Hg₃S₂Te (Cc), (010)-oriented surface, 6.5 Å film by HSE06 hybrid DFT -> electron affinity χ 4.12 eV
KGaPo₂ (I4/mcm), Pb substituting for Ga (Pb_{Ga}), 1 in 8 by r2SCAN meta-GGA (remark: doubtful) -> calculated width of the largest electronic gap close to EF 0.449 eV